First-principles data

Q: What does TM give for a neutral tantalum vacancy (VTa) (site 2 of 2) in MgTa$_4$Rh$_5$ [No. 123] (relative to the pure elements, supercell of 40 atoms) (remark: doubtful: it includes the strain energy of another functional's geometry)?
A: The E$_{form}$ is 2.35 eV.

Q: What does r2SCAN give for CaZn$_4$Si$_3$ [No. 123]?
A: The E$_f$ is -0.17 eV/atom.

Task: estimate the r²SCAN+D3(BJ)+SOC result for the (11-20) surface of Sc2PAs [R-3m] (7.5 Å film) (remark: doubtful: it includes the strain energy of another functional's geometry).
Answer: E$_{surf}$ 1.76 J/m^2

Task: estimate the PBEsol result for beta-Cu$_2$V$_2$O$_7$ [No. 15] (remark: not the ground state).
Answer: E$_f$ -1.70 eV/atom

Q: What does HSE06 give for TiCo$_2$Al$_2$ [No. 107]?
A: The DOS within ~0.2 eV of E$_F$ is 0.439 states/eV per atom.

Q: What does MACE-MPA-0 (machine-learned potential) give for La$_4$AgPdNi$_6$As$_8$ [No. 121]?
A: The bulk modulus is 99 GPa.

Task: estimate the SevenNet-0 (machine-learned potential) result for CoNi$_4$Cu$_3$ [No. 156].
Answer: atomic volume 11.2 Å3/atom

Task: estimate the PBEsol result for the neutral carbon interstitial (C$_{\mathrm{i}}$) in Pd$_2$O$_3$ [No. 65] (supercell of 30 atoms).
Answer: DOS within ~0.4 eV of E$_F$ 0.425 states/eV per atom

Task: estimate the PBEsol result for PtCu$_5$ [No. 8].
Answer: DOS within ~0.4 eV of E$_F$ 0.391 states/eV per atom

Task: estimate the r2SCAN result for Au$_2$Ag [No. 62].
Answer: DOS within ~0.4 eV of E$_F$ 0.259 states/eV per atom

Task: estimate the r2SCAN result for the (11$\bar{2}$0) surface plane of TaNb$_2$C$_2$ [No. 166] (d$_{slab}$ = 7.8 Å).
Answer: mean NN distance 2.101 Å, z$_{max}$ − z$_{min}$ of the slab's atomic positions 6.208 Å and closest atom–atom distance 2.031 Å

Task: estimate the HSE06 result for LaRh$_6$Sn$_4$ [No. 187].
Answer: DOS within ~0.4 eV of E$_F$ 0.312 states/eV per atom, VRH shear modulus G 59.44 GPa, VRH Young's modulus 159.0 GPa, elastic constant C$_{11}$ 232.4 GPa, elastic constant C$_{12}$ 128.5 GPa and elastic constant C$_{13}$ 131.0 GPa